the asymmetric 33.6° grain boundary (-2 -13 5)/(-3 -3 2) (Σ33) in L12 Zr3Al / RPBE (remark: not checked against measurements; a lower structure may exist; may depend on the cell's size) / grain-boundary energy γGB 0.89 J/m^2